Calculated properties

Zr6N2O [Pnnm], neutral B interstitial, 36-atom cell, from the pure elements by SevenNet-0 (machine-learned potential) → formation enthalpy -0.60 eV
Pt9InSn2 [P4/mmm], neutral Sn vacancy, 24-atom cell, from the pure elements by SCAN+rVV10 (remark: doubtful: it includes the strain energy of another functional's geometry) → formation enthalpy 2.95 eV
NbWV₂S₈ [Pmm2], neutral S-site vacancy (next to 1 V and 2 W), 24 atoms per supercell, pure elements as reference by rVV10 → formation enthalpy 3.09 eV
GaAl3N4 [Cc], neutral Al vacancy (site 2 of 3), 32-atom cell, from the pure elements by PET-OMat-S (machine-learned potential) → formation enthalpy 8.78 eV
TiSnPt₂Se₈ [C2/m], neutral Se-site vacancy (site 4 of 4), 24 atoms per supercell, pure elements as reference by r2SCAN meta-GGA (remark: doubtful: it includes the strain energy of another functional's geometry) → formation enthalpy 1.22 eV
YSc₄AlN₆ [P3m1], neutral Y-site vacancy, 48 atoms per supercell, pure elements as reference by OFR2 (remark: doubtful: it includes the strain energy of another functional's geometry) → formation enthalpy 8.11 eV
ordered Ta₀.₂₅Nb₀.₇₅Mo [Pmmm], neutral Mo-on-Nb antisite defect (site 1 of 2), 32 atoms per supercell, pure elements as reference by HSE06 hybrid DFT (remark: doubtful: it includes the strain energy of another functional's geometry) → formation enthalpy 0.06 eV
NbPd₄ [I4/m], neutral Pd-site vacancy, 40-atom host supercell, Nb-rich regime by MACE-MPA-0 (machine-learned potential) → formation enthalpy 1.32 eV
YNiGa [Pnma], neutral Y-site vacancy, 24 atoms per supercell, pure elements as reference by GGA-PBEsol → formation enthalpy 3.33 eV
CaY₂Te₃ [P3̄m1], neutral Te-site vacancy (next to 6 Y), 24 atoms per supercell, pure elements as reference by HSE06 hybrid DFT (remark: doubtful: it includes the strain energy of another functional's geometry) → formation enthalpy 3.88 eV
AgAsS [Pnma], neutral As-on-S antisite defect, 48 atoms per supercell, pure elements as reference by r2SCAN meta-GGA → formation enthalpy 1.17 eV
SrCaY4S8 [R3m], neutral Y vacancy (4-fold site), 28-atom cell, from the pure elements by PET-OMat-S (machine-learned potential) (remark: doubtful: the cells may differ in a second way, such as a distortion that only some of them made, so their differences needn't come from the stated change) → formation enthalpy 6.88 eV